DFT results

(0001) face of ruthenium with 25% of its hcp hollows filled by oxygen in a 2×2 superstructure, surface Ru atom (bonded to O and 9 Ru, and to Ti of the adsorbate; 1.2 Å below the adsorbate-free surface's top heavy atom) beside intact adsorbed TiBr4, coverage 0.99 per nm²
functional: r2SCAN on r2SCAN+rVV10 geometries
remark: partly dissociated, with a bond stretched by over 18%; at best metastable, as a reacted form is lower; a bond of the surface opens
Bader charge of Ru (ground state): 0.03 e
Bader charge of Ru (with the core hole, counting its charge): -0.26 e

zirconium disilicide [Cmcm], Ru replacing Si (Ru_Si), the lowest of the inequivalent sites
functional: r2SCAN meta-GGA
Bader charge of Ru: -0.82 e
magnetic moment of Ru: 0 μB
relaxation volume: 1.4 Å³
shortest Ru-Si distance: 2.53 Å
shortest Ru-Zr distance: 2.83 Å